We ran DFT-PBEsol on BST50 [P4mm] (+1.6% biaxial strain in (001), no Poisson relaxation) and found that its energy relative to the unstrained cell is 7.510 meV/atom and its mean in-plane stress, positive in tension is 6.290 GPa. When BaSrZr2O6 [Amm2] ((100) in-plane biaxial strain of +1%) is calculated with rigid-ion Morse (force field) (remark: doubtful), the energy relative to the unstrained cell is 3.799 meV/atom and the mean in-plane stress, positive in tension is 4.060 GPa. We ran DFT-PBEsol on orthoenstatite-type magnesium metagermanate ((001) in-plane biaxial strain of -0.75%) and found that its energy relative to the unstrained cell is 0.837 meV/atom and its mean in-plane stress, positive in tension is -1.583 GPa. We ran PET-MAD-S 1.6 (machine-learned potential) on InGaO3 [P6_1] (uniaxial [0001] strain of -3%) and found that its energy relative to the unstrained cell is 3.427 meV/atom and its uniaxial stress, positive in tension is -2.200 GPa. When NiAgGa4 [P4/mmm] (ε = -3% along [001], all other strain components zero) is calculated with PET-OMat-S (machine-learned potential), the energy relative to the unstrained cell is 4.771 meV/atom and the uniaxial stress, positive in tension is -3.025 GPa. We ran DFT (r2SCAN) on Sr2GaP2O8F2 [P2_1/c] (+1.5% biaxial strain in (001), no Poisson relaxation) and found that its energy relative to the unstrained cell is 3.448 meV/atom and its mean in-plane stress, positive in tension is 2.790 GPa. We ran DFT-PBEsol on MnAu5 [Pmmn] ((100) in-plane biaxial strain of +2.4%) (remark: doubtful) and found that its energy relative to the unstrained cell is 5.091 meV/atom. When RhSbS [Pmn21] (+0.75% uniaxial strain along [100]) is calculated with MACE-MPA-0 (machine-learned potential), the energy relative to the unstrained cell is 0.394 meV/atom and the uniaxial stress, positive in tension is 0.873 GPa. We ran DFT-PBEsol on sodium lanthanum titanate [P4/mmm] (+2% biaxial strain in (100), no Poisson relaxation) and found that its energy relative to the unstrained cell is 12.15 meV/atom and its mean in-plane stress, positive in tension is 8.397 GPa. When A15 Zr3Au [Pm-3n] ((111) in-plane biaxial strain of +1.5%) is calculated with DFT (r2SCAN) (remark: doubtful), the energy relative to the unstrained cell is 4.265 meV/atom. When chalcopyrite CuGaS2 [I-42d] (-1.2% biaxial strain in the (110) plane) is calculated with DFT-PBEsol, the energy relative to the unstrained cell is 3.239 meV/atom and the mean in-plane stress, positive in tension is -1.987 GPa. When MgZnSe2 [P3m1] (+4.5% uniaxial strain along [0001]) is calculated with PET-MAD-S 1.6+D3(BJ) (machine-learned potential), the energy relative to the unstrained cell is 13.00 meV/atom and the uniaxial stress, positive in tension is 3.868 GPa. When silica [Cc] ([010], [001] shear strain component = +1.5%) is calculated with Tersoff (force field), the energy relative to the unstrained cell is 0.287 meV/atom and the shear stress is 0.386 GPa. We ran rigid-ion Morse (force field) on Al4SiO8 [C2/m] (-3.6% biaxial strain in (001), no Poisson relaxation) and found that its energy relative to the unstrained cell is 36.33 meV/atom and its mean in-plane stress, positive in tension is -18.04 GPa. When HgGaCl4 [P-1] (uniaxial [100] strain of +1.2%) is calculated with DFT (LDA), the energy relative to the unstrained cell is 0.278 meV/atom and the uniaxial stress, positive in tension is 0.288 GPa. We ran r2SCAN+rVV10 on PbGe3SSe3 [Cm] (-0.75% uniaxial strain along [010]) and found that its energy relative to the unstrained cell is 0.247 meV/atom and its uniaxial stress, positive in tension is -0.433 GPa.